Computed values

Crystal; Space group; System; Theory; Remark; Result
Ta2AgCu3; P3m1; neutral Ag-on-Ta antisite defect (Ag_Ta) (next to 6 Cu and 6 Ta), 24-site supercell; r²SCAN; -; DOS within ~0.4 eV of EF 0.528 states/eV per atom
IrCo3; P-6m2; -; r²SCAN; -; theoretical Eg 0.00 eV
1T-HfS2; -; 2D sheet, 5 monolayers; PBE+D3(BJ); -; ionization potential (IP) 6.25 eV
CoAl5; P2/m; (001) surface, 19.4 Å film; GGA-PBE; -; vacuum work function 4.08 eV
CsSb2S4; P-1; -; LDA; doubtful: it includes the strain energy of another functional's geometry; enthalpy of formation -0.60 eV per atom
GaSBr; Pmmn; 2D sheet, 1-layer; PBE0@PBE; -; theoretical minimum direct band gap 3.125 eV
AlB3Sb2As2; Pm; -; MACE-MPA-0 (machine-learned potential); -; volume 18.5 Å³/atom
(010)-oriented orthorhombic CsPbBr3 surface; -; 9.1 Å thick film; GGA-PBEsol; -; "⟨dNN⟩ 2.959 Å; film thickness measured between the outermost atomic centers 7.077 Å; minimum nearest-neighbour distance 2.762 Å"
Li8SbAsV2O12; C2; -; AM05+U; "not the ground state; doubtful: it includes the strain energy of another functional's geometry"; ΔH_mix relative to Li4SbVO6 (C2) and Li4AsVO6 (C2) -59.36 meV/atom
ScAlN2; Cm; Mg-for-Sc substitution (Mg_Sc) (site 3 of 3), 1 in every 6 substituted; PET-OMat-S+D3(BJ) (machine-learned potential); -; substitution energy 3.17 eV
CaPd2P2; I4/mmm; (100) surface, 6.2 Å film; PET-OMat-S (machine-learned potential); -; surface formation energy 0.85 J/m²
Mo4S5TeSe2; Pm; -; HSE06@PBE; -; theoretical Eg 0.95 eV
(010)-oriented MoAl2 surface; Cmmm; 18.2 Å thick film; GGA-PBE; -; DOS within ~0.2 eV of EF 0.824 states/eV per atom
ZnGeBr6; R3; -; PBEsol+D3; -; "C13 7.47 GPa; C33 32.56 GPa; C44 8.09 GPa; Poisson's ratio νH in the Hill approximation 0.259"
TaTiNb2O8; Pmmm; -; r²SCAN; doubtful: the cell and its end members may not have kept one structure; ΔH_mix relative to TaNb3O8 (Pmmm) and TaTi3O8 (Pmmm) -1.453 meV/atom
Ba2ZrTiO6; P4/mmm; -; SevenNet-l3i5 (machine-learned potential); -; volume 14.3 Å³/atom
Al2CS; R3m; -; r²SCAN; doubtful: it includes the strain energy of another functional's geometry; enthalpy of formation -0.62 eV per atom
NaAgPdH4; I-4m2; -; r²SCAN; -; volume 11.3 Å³/atom
TiTaC2; Pmmn; Hf-for-Ti substitution (Hf_Ti), 1 in every 8 substituted; r2SCAN+SOC; doubtful: it includes the strain energy of another functional's geometry; substitution energy 0.12 eV
GeAsSe; -; 2D sheet; GGA-PBE; -; electron affinity 3.70 eV
In3GaAs2Sb2; Pm; -; GGA-PBEsol; -; enthalpy of formation 0.00 eV per atom
Te; -; (0001) film, about 14 Å thick; GGA-PBEsol; -; vacuum work function 4.67 eV
(11-20)-oriented MgGeN2 surface; P3m1; 6.5 Å thick film; HSE06@PBE; -; electron affinity 3.85 eV
K2Li8TaNbO10; P1; -; mBJ; -; theoretical Eg 5.05 eV
NaLiGa2Te4; I-4; (100) surface, 10.1 Å film; GGA-PBEsol; -; theoretical Eg 1.55 eV
GaAlSb2; Cm; -; LDA; -; conduction-band effective mass 0.02 m₀
(11-20)-oriented MoP surface; P-6m2; 6.4 Å thick film; GGA-PBEsol; -; "⟨dNN⟩ 2.393 Å; film thickness measured between the outermost atomic centers 5.053 Å; minimum nearest-neighbour distance 2.360 Å"
GaAlNAs; R3m; -; GGA-PBE; -; volume 16.6 Å³/atom
ThRhSi3; I4mm; -; r2SCAN+SOC; -; DOS within ~0.2 eV of EF 0.311 states/eV per atom
Sr2InPO6; Fm-3m; -; GGA-PBEsol; -; volume 11.4 Å³/atom
(001)-oriented Nb4CrN5 surface; I4/mmm; 11.0 Å thick film; GGA-PBEsol; not the ground state; spin polarisation in the vicinity of the Fermi level 21.80 %
NaMgBO3; C2/c; neutral Mg-on-Na antisite, 36-atom cell; r²SCAN; -; "mean outward relaxation of the nearest neighbours around the defect -0.093 Å; maximum host-atom displacement Δr_max 0.282 Å"